When La2WO4(TeO3)2 in C2/c is calculated with r2SCAN meta-GGA, the mean Bader atomic volume of lanthanum is 18.2 Å^3, the mean Bader atomic volume of tungsten is 9.3 Å^3, the mean Bader atomic volume of tellurium is 17.7 Å^3 and the mean Bader atomic volume of oxygen is 14.0 Å^3.
We ran r²SCAN+U on Rb2Np3O8(TeO3)2 in P-1 and found that its mean Bader atomic volume of rubidium is 26.5 Å^3, its mean Bader atomic volume of neptunium is 14.3 Å^3, its mean Bader atomic volume of tellurium is 22.5 Å^3 and its mean Bader atomic volume of oxygen is 16.3 Å^3.
When Na3Ca2PaTe6 in C2/m is calculated with r²SCAN+rVV10, the mean Bader atomic volume of sodium is 10.2 Å^3, the mean Bader atomic volume of calcium is 14.7 Å^3, the mean Bader atomic volume of protactinium is 22.1 Å^3 and the mean Bader atomic volume of tellurium is 49.9 Å^3.
When Rb4La3PuO8 in R-3m is calculated with r²SCAN+U, the mean Bader atomic volume of rubidium is 25.1 Å^3, the mean Bader atomic volume of lanthanum is 19.4 Å^3, the mean Bader atomic volume of plutonium is 19.3 Å^3 and the mean Bader atomic volume of oxygen is 16.7 Å^3.
We ran r²SCAN+rVV10 on SrAg2PbCl8 in P-1 and found that its mean Bader atomic volume of silver is 18.8 Å^3, its mean Bader atomic volume of strontium is 18.6 Å^3, its mean Bader atomic volume of lead is 23.4 Å^3 and its mean Bader atomic volume of chlorine is 28.9 Å^3.
When MnCr2HfS6 in R3 is calculated with r2SCAN meta-GGA, the mean Bader atomic volume of manganese is 11.0 Å^3, the mean Bader atomic volume of chromium is 9.9 Å^3, the mean Bader atomic volume of hafnium is 12.2 Å^3 and the mean Bader atomic volume of sulfur is 23.8 Å^3.
When SnNb3S6 in P6322 is calculated with r2SCAN meta-GGA, the mean Bader atomic volume of tin is 24.1 Å^3, the mean Bader atomic volume of niobium is 13.1 Å^3 and the mean Bader atomic volume of sulfur is 24.6 Å^3.
We ran r²SCAN+U on YFe(AsO4)2 in I-4m2 and found that its mean Bader atomic volume of yttrium is 11.3 Å^3, its mean Bader atomic volume of iron is 8.2 Å^3, its mean Bader atomic volume of arsenic is 7.7 Å^3 and its mean Bader atomic volume of oxygen is 13.7 Å^3.
When LiEu2(CN2)I3 in Fd-3m is calculated with r2SCAN meta-GGA, the mean Bader atomic volume of lithium is 4.0 Å^3, the mean Bader atomic volume of europium is 20.8 Å^3, the mean Bader atomic volume of carbon is 6.4 Å^3, the mean Bader atomic volume of nitrogen is 16.6 Å^3 and the mean Bader atomic volume of iodine is 44.6 Å^3.
When Ca3Ni8Sn in R3m is calculated with r2SCAN meta-GGA, the mean Bader atomic volume of calcium is 12.1 Å^3, the mean Bader atomic volume of nickel is 14.9 Å^3 and the mean Bader atomic volume of tin is 19.8 Å^3.
When SrCu5Zn7 in Imm2 is calculated with r2SCAN meta-GGA, the mean Bader atomic volume of strontium is 17.0 Å^3, the mean Bader atomic volume of copper is 14.1 Å^3 and the mean Bader atomic volume of zinc is 14.8 Å^3.
When C20H10O18Sm2 in P-1 is calculated with r²SCAN+rVV10, the mean Bader atomic volume of samarium is 14.5 Å^3, the mean Bader atomic volume of hydrogen is 3.7 Å^3, the mean Bader atomic volume of carbon is 7.8 Å^3 and the mean Bader atomic volume of oxygen is 15.3 Å^3.